DFT results

Si0.5Ge0.5(100)-(2×1) with the dangling bond of each dimer atom saturated by one H, reaction Ge2H6 → GeH3* + GeH3* (opening one of the surface's Si-Ge bonds), 1.22 nm² supercell, gas pressure 10 Pa by transition-state theory on optB88-vdW//r2SCAN+rVV10 (remark: r2SCAN+rVV10 missed its lab check on sticking probabilities; a lower path may exist; one random arrangement of the alloy; the product can fall back, so it assumes a further step that takes 1 s; with estimated vibrations) -> log10 of net reaction events per site per second at 150 °C, disregarding competing reactions -25.6, log10 of net reaction events per site per second at 250 °C, disregarding competing reactions -23.1, log10 of net reaction events per site per second at 350 °C, disregarding competing reactions -21.4, log10 of net reaction events per site per second at 450 °C, disregarding competing reactions -20.2
bare (0001) face of ruthenium, reaction Ta(NMe2)5 → Ta(NMe2)4* + NMe2* (Ta(NMe2)5 = pentakis(dimethylamido)tantalum) at a full inhibitor layer of acetic acid (bound by AcOH → C2H3O2* + ½ H2; 7.6 per nm²), 1.57 nm² supercell, gas pressure 10 Pa by transition-state theory on optB88-vdW//r2SCAN+rVV10 (remark: not checked against measurements; a surface atom is drawn up, over an unknown barrier; from a constrained structure, not a true saddle; its electronic state is in doubt; the final products' energy is unknown; the top may be a constrained point on the way into the layer; with estimated vibrations) -> log10 of net reaction events per site per second at 150 °C, disregarding competing reactions -62.4, log10 of net reaction events per site per second at 250 °C, disregarding competing reactions -51.7, log10 of net reaction events per site per second at 350 °C, disregarding competing reactions -44.4
amorphous InGaZnO4 with 6.9 OH per nm², reaction HfCl4 → HfCl3* + Cl*, 1.16 nm² cell, gas at 10 Pa by transition-state theory on rev-vdW-DF2//r2SCAN+rVV10 (remark: this method missed its lab check on sticking probabilities; a lower path may exist; an unconfirmed saddle; includes a rearrangement of the surface; one patch of a glass that a learned potential made; other bonds change too; the adsorbed molecule has a nearly broken bond; the product can fall back, so it assumes a further step that takes 1 s; the slab has a lower form; with estimated vibrations) -> log10 of net reaction events per site per second at 150 °C, disregarding competing reactions -2.1, log10 of net reaction events per site per second at 250 °C, disregarding competing reactions 0.0, log10 of net reaction events per site per second at 350 °C, disregarding competing reactions 0.2, log10 of net reaction events per site per second at 450 °C, disregarding competing reactions 0.3
methylated amorphous SiO2 (a model of SiOCH), with 2.8 Si-CH3 and 1.4 OH per nm², reaction [CO2]H* + RuO4 → [CO2]ORuO2(OH)* at a full inhibitor layer of HCOOH (bound by HCOOH + OH* → CHO2* + H2O; 1.4 per nm²), 1.45 nm² cell, gas at 10 Pa by transition-state theory on optB88-vdW//r2SCAN+rVV10 (remark: not checked against measurements; one patch of a glass that a learned potential made; the slab may have a lower form; with estimated vibrations) -> log10 of net reaction events per site per second at 150 °C, disregarding competing reactions -2.2, log10 of net reaction events per site per second at 250 °C, disregarding competing reactions -1.7, log10 of net reaction events per site per second at 350 °C, disregarding competing reactions -1.4
clean C54-TiSi2(001), reaction HfCp(NMe2)3 → Hf(NMe2)3* + C5H5* (HfCp(NMe2)3 = (cyclopentadienyl)tris(dimethylamido)hafnium), 1.57 nm² supercell, gas pressure 10 Pa by transition-state theory on rev-vdW-DF2//r2SCAN+rVV10 (remark: this method missed its lab check on sticking probabilities; a higher saddle may lie on the way; other bonds change too; the adsorbed molecule has a nearly broken bond; the product can fall back, so it assumes a further step that takes 1 s; the slab has a lower form; with estimated vibrations) -> log10 of net reaction events per site per second at 150 °C, disregarding competing reactions 0.4, log10 of net reaction events per site per second at 250 °C, disregarding competing reactions 0.2, log10 of net reaction events per site per second at 350 °C, disregarding competing reactions -1.0, log10 of net reaction events per site per second at 450 °C, disregarding competing reactions -3.5
amorphous Al2O3 with 7.2 OH/nm², reaction [C4H10N]* + MoO2Cl2 → Cl* + [C4H10N]MoO2Cl* at a full inhibitor layer of butylamine (bound by BuNH2 + OH* → C4H10N* + H2O; 3.6 per nm²), less one molecule per cell,, 1.11 nm² supercell, gas pressure 10 Pa by transition-state theory on rev-vdW-DF2//r2SCAN+rVV10 (remark: not checked against measurements; an unconfirmed saddle; one patch of a glass that a learned potential made; other bonds change too; the product can fall back, so it assumes a further step that takes 1 s; the slab has a lower form; with estimated vibrations) -> log10 of net reaction events per site per second at 250 °C, disregarding competing reactions -2.4, log10 of net reaction events per site per second at 400 °C, disregarding competing reactions -2.4, log10 of net reaction events per site per second at 550 °C, disregarding competing reactions -4.2
AlN(0001) with a mixed 3:1 NH2:NH3 termination, one group on every top Al atom, reaction N-H* + HfCpCl3 → N-Hf(C5H5)Cl2* + HCl (HfCpCl3 = trichloro(cyclopentadienyl)hafnium), 1.00 nm² supercell, gas pressure 10 Pa by transition-state theory on r2SCAN+rVV10 (remark: this method missed its lab check on sticking probabilities; the adsorbed by-product has given its proton to another atom; the polar slab has an unscreened field) -> log10 of net reaction events per site per second at 150 °C, disregarding competing reactions -8.6, log10 of net reaction events per site per second at 250 °C, disregarding competing reactions -7.6, log10 of net reaction events per site per second at 350 °C, disregarding competing reactions -6.8, log10 of net reaction events per site per second at 450 °C, disregarding competing reactions -6.3
amorphous Si3N4 with surface densities of 4.3 NH2 and 4.3 NH per nm², reaction RuO4 → RuO4* (in which the surface's Si-N bond parts) at a full inhibitor layer of butylamine (bound by BuNH2 → C4H11N*; 1.7 per nm²), less one molecule per cell,, 1.16 nm² supercell, gas pressure 10 Pa by transition-state theory on HSE06-D3(BJ)//r2SCAN+rVV10 (remark: not checked against measurements; a lower path may exist; from a constrained structure, not a true saddle; its edge-sharing tetrahedra may be unusually reactive; one patch of a glass that a learned potential made; other bonds change too; the adsorbed precursor is ionized, so this holds only at about one per cell; the slab has a lower form; with estimated vibrations) -> log10 of net reaction events per site per second at 150 °C, disregarding competing reactions -11.8, log10 of net reaction events per site per second at 250 °C, disregarding competing reactions -9.4, log10 of net reaction events per site per second at 350 °C, disregarding competing reactions -7.7
bare (110) face of tungsten, reaction [C2H5O]* + MoCl5 → Cl* + [C2H5O]MoCl4 at a full inhibitor layer of ethanol (bound by EtOH → C2H5O* + ½ H2; 6.7 per nm²), 1.48 nm² supercell, gas pressure 10 Pa by transition-state theory on r2SCAN+rVV10 (remark: not checked against measurements; a lower path may exist; each molecule is taken to wait as the bound ion; from a constrained structure, not a true saddle; other bonds change too; the adsorbed precursor is ionized, so this holds only at about one per cell; the separated products may be too high; with estimated vibrations) -> log10 of net reaction events per site per second at 250 °C, disregarding competing reactions -0.6, log10 of net reaction events per site per second at 400 °C, disregarding competing reactions 2.1, log10 of net reaction events per site per second at 550 °C, disregarding competing reactions 3.1
bare (111) face of copper, reaction MoO2Cl2 → MoO2Cl* + Cl* at a full inhibitor layer of 3-hexyne (bound by hexyne → C6H9* + ½ H2; 2.7 per nm²), 1.48 nm² supercell, gas pressure 10 Pa by transition-state theory on r2SCAN+rVV10 (remark: not checked against measurements; the product can fall back, so it assumes a further step that takes 1 s; with estimated vibrations) -> log10 of net reaction events per site per second at 250 °C, disregarding competing reactions 1.9, log10 of net reaction events per site per second at 400 °C, disregarding competing reactions -1.4, log10 of net reaction events per site per second at 550 °C, disregarding competing reactions -3.4
clean TiN(100), reaction RuO4 → RuO2* + O* + O* (in which further bonds part too), 1.16 nm² supercell, gas pressure 10 Pa by transition-state theory on optB88-vdW//r2SCAN+rVV10 (remark: r2SCAN+rVV10 missed its lab check on sticking probabilities; a higher saddle may lie on the way; a structure isn't fully relaxed; other bonds change too; the adsorbed molecule has a nearly broken bond; the product can fall back, so it assumes a further step that takes 1 s) -> log10 of net reaction events per site per second at 150 °C, disregarding competing reactions -8.6, log10 of net reaction events per site per second at 250 °C, disregarding competing reactions -6.8, log10 of net reaction events per site per second at 350 °C, disregarding competing reactions -5.6, log10 of net reaction events per site per second at 450 °C, disregarding competing reactions -4.8
amorphous HfO2 with 6.7 OH/nm², reaction O-H* + HfCp2Cl2 → O-Hf(C5H5)Cl2* + CpH (HfCp2Cl2 = dichlorobis(cyclopentadienyl)hafnium) at a full inhibitor layer of (dimethylamino)trimethylsilane (bound by SiMe3(NMe2) + H* → SiC3H9* + C2H7N; 2.5 per nm²), 1.19 nm² supercell, gas pressure 10 Pa by transition-state theory on HSE06-D3(BJ)//r2SCAN+rVV10 (remark: not checked against measurements; from a constrained structure, not a true saddle; one patch of a glass that a learned potential made; other bonds change too; with estimated vibrations) -> log10 of net reaction events per site per second at 150 °C, disregarding competing reactions -27.2, log10 of net reaction events per site per second at 250 °C, disregarding competing reactions -22.4, log10 of net reaction events per site per second at 350 °C, disregarding competing reactions -19.2